At the HSE06 on r²SCAN geometries level, an O atom (bonded to 4 Zn; 3.47 Å from the defect) at an O vacancy (charge 0; the missing O was bonded to 3 Zn; nearest metals Zn at 1.6 Å, Zn at 1.7 Å, Zn at 2.1 Å, Zn at 3.0 Å and Zn at 3.0 Å) in non-crystalline In–Ga–Zn oxide with [In]:[Ga]:[Zn] = 1:1:4 (remark: such values missed their lab check; a learned potential made the glass) shows a ¹⁷O C_Q of 1.67 MHz.
According to HSE06 on r²SCAN geometries, an O atom (bonded to 2 In and 2 Zn; 2.38 Å from the defect) at an O vacancy holding two H (charge +2; as one H on metal and a hydroxyl; the missing O was bonded to 1 Ga and 3 Zn; nearest metals Ga at 1.6 Å, Zn at 2.1 Å, Zn at 2.1 Å, Zn at 2.6 Å and In at 3.4 Å) in amorphous In-Ga-Zn oxide (In:Ga:Zn = 1:3:6) (remark: such values missed their lab check; a learned potential made the glass) has a ¹⁷O C_Q of 1.90 MHz.
At the HSE06 on r²SCAN geometries level, an O atom (bonded to 3 Ga; 3.84 Å from the defect) at an O vacancy holding two H (charge 0; as two H on metals; the missing O was bonded to 3 Ga; nearest metals Ga at 1.9 Å, Ga at 2.2 Å, Ga at 2.6 Å, Ga at 2.7 Å and Ga at 2.9 Å) in am-Ga2O3 (remark: such values missed their lab check; a learned potential made the glass) shows a ¹⁷O C_Q of 5.55 MHz.
According to r2SCAN, an O atom (bonded to 3 In and 1 Ga; 3.09 Å from the defect) (the higher in coupling of 2 such) at an O vacancy holding one H (charge +1; as H on metal; the missing O was bonded to 2 In and 1 Ga; nearest metals Ga at 1.9 Å, In at 2.1 Å, In at 2.7 Å, In at 3.3 Å and In at 3.5 Å) in In-Ga-O in the amorphous phase (In:Ga at. ratio 2:1) (remark: such values missed their lab check; a learned potential made the glass) has a ¹⁷O C_Q of 2.61 MHz and an EFG asymmetry parameter η of 0.67.
At the LAK on r²SCAN geometries level, an O atom (bonded to 4 In at 2.12 to 2.30 Å) (the higher in coupling of 2 such) in non-crystalline In–Ga–Zn oxide with [In]:[Ga]:[Zn] = 10:1:1 (defect-free, melt-quenched sample 7) (remark: such values missed their lab check; a learned potential made the glass) shows a ¹⁷O C_Q of 1.32 MHz.
According to LAK on r²SCAN geometries, an O atom (bonded to 2 In and 2 Ga; 2.84 Å from the defect) at an O vacancy with one H 2.9 Å away (charge -1; as H on metal; the missing O was bonded to 3 In; the metals nearest to the vacant site are In at 1.9 Å, In at 1.9 Å, In at 2.0 Å, Zn at 2.9 Å and Ga at 3.5 Å) in amorphous InGaZnO4 (cooled at 3 K/ps) (remark: such values missed their lab check; a learned potential made the glass; metals trap two of the electrons, and in HSE06 such forms are almost never as stable as charge +1; includes a lasting rearrangement of the glass) has a ¹⁷O C_Q of -3.70 MHz.
According to LAK on r²SCAN geometries, an O atom (bonded to 1 In and 2 Zn at 1.87 to 2.01 Å) in non-crystalline In–Ga–Zn oxide with [In]:[Ga]:[Zn] = 2:1:2 (defect-free, melt-quenched sample 7) (remark: such values missed their lab check; a learned potential made the glass) has a ¹⁷O C_Q of 4.53 MHz.
According to r2SCAN, an O atom (bonded to 2 In and 1 Ga; 2.51 Å from the defect) at an O vacancy with one H 3.6 Å away (charge -1; as H on metal; the missing O was bonded to 3 In; the metals nearest to the vacant site are Ga at 1.7 Å, In at 1.7 Å, In at 2.3 Å, In at 3.1 Å and In at 3.1 Å) in non-crystalline In–Ga–Zn oxide with [In]:[Ga]:[Zn] = 3:1:1 (remark: such values missed their lab check; a learned potential made the glass; it may ionize in a larger cell; metals trap two of the electrons, and in HSE06 such forms are almost never as stable as charge +1) has a ¹⁷O C_Q of 4.51 MHz and an EFG asymmetry parameter η of 0.33.
According to r2SCAN, an O atom (bonded to 1 Ga and 2 Zn; 3.57 Å from the defect) at an O vacancy (charge +2; the missing O was bonded to 1 Ga and 2 Zn; nearest metals Ga at 1.9 Å, Zn at 2.6 Å, Zn at 3.0 Å, Ga at 3.0 Å and Zn at 3.6 Å) in Ga-Zn-O in the amorphous phase (Ga:Zn at. ratio 1:2) (remark: such values missed their lab check; a learned potential made the glass) has a ¹⁷O C_Q of 3.21 MHz and an EFG asymmetry parameter η of 0.51.
According to r²SCAN with semicore states, an O atom (bonded to 1 In and 2 Ga at 1.85 to 2.15 Å) in In-Ga-O in the amorphous phase (In:Ga at. ratio 1:5) (defect-free, melt-quenched sample 7) (remark: such values missed their lab check; a learned potential made the glass) has a ¹⁷O C_Q of 4.32 MHz.
At the HSE06 on r²SCAN geometries level, an O atom (bonded to 1 In and 3 Zn; 3.86 Å from the defect) at interstitial H (charge -1; as a hydroxyl; nearest metals Zn at 2.2 Å, Zn at 2.2 Å, Zn at 2.6 Å, In at 2.7 Å and In at 2.9 Å) in In-Zn-O in the amorphous phase (In:Zn at. ratio 1:2) (remark: such values missed their lab check; a learned potential made the glass; it may ionize in a larger cell; metals trap two of the electrons, and in HSE06 such forms are almost never as stable as charge +1) shows a ¹⁷O C_Q of -1.46 MHz.
According to r2SCAN, an O atom (bonded to 1 Ga and 3 Zn; 2.72 Å from the defect) at an O vacancy holding one H (charge -1; as H on metal; the missing O was bonded to 1 Ga and 3 Zn; nearest metals Zn at 1.6 Å, Zn at 2.2 Å, Zn at 2.2 Å, Ga at 2.3 Å and Zn at 3.3 Å) in amorphous Ga-Zn oxide (Ga:Zn = 1:5) (remark: such values missed their lab check; a learned potential made the glass; it may ionize in a larger cell; metals trap two of the electrons, and in HSE06 such forms are almost never as stable as charge +1; the sign means little, as η is near 1) has a ¹⁷O C_Q of -3.12 MHz and an EFG asymmetry parameter η of 0.93.
At the LAK on r²SCAN geometries level, an O atom (bonded to 2 Ga and 1 Zn; 3.17 Å from the defect) at an O vacancy (charge 0; the missing O was bonded to 3 Ga; nearest metals Ga at 1.3 Å, Ga at 1.8 Å, Ga at 2.9 Å, Zn at 3.4 Å and Ga at 3.5 Å) in Ga-Zn-O in the amorphous phase (Ga:Zn at. ratio 2:1) (remark: such values missed their lab check; a learned potential made the glass; includes a lasting rearrangement of the glass) shows a ¹⁷O C_Q of -3.60 MHz.
At the r2SCAN level, an O atom (neighbours In at 2.07 Å (which has 5 O), In at 2.23 Å (6 O), In at 2.27 Å (6 O), In at 2.39 Å (5 O); 2.26 Å from the defect) at an O vacancy (charge +2; the missing O was bonded to 3 In and 1 Ga; nearest metals In at 2.2 Å, In at 2.3 Å, Ga at 2.4 Å, In at 2.5 Å and In at 3.3 Å) in amorphous In-Ga-Zn oxide (In:Ga:Zn = 2:1:1) (remark: such values missed their lab check; a learned potential made the glass) shows a ¹⁷O C_Q of 2.48 MHz and an EFG asymmetry parameter η of 0.73.
At the r²SCAN with semicore states level, an O atom (bonded to 4 In at 2.08 to 2.33 Å) in am-In2O3 (defect-free, melt-quenched sample 5) (remark: such values missed their lab check; a learned potential made the glass) shows a ¹⁷O C_Q of 1.99 MHz.
At the LAK on r²SCAN geometries level, an O atom (bonded to 1 Ga and 2 Zn; 3.27 Å from the defect) at an O vacancy with one H 4.0 Å away (charge -1; as H on metal; the missing O was bonded to 2 Ga and 2 Zn; the metals nearest to the vacant site are Ga at 1.3 Å, Zn at 1.8 Å, Zn at 2.1 Å, Zn at 3.2 Å and Zn at 3.4 Å) in Ga-Zn-O in the amorphous phase (Ga:Zn at. ratio 1:1) (remark: such values missed their lab check; a learned potential made the glass; metals trap two of the electrons) shows a ¹⁷O C_Q of 3.82 MHz.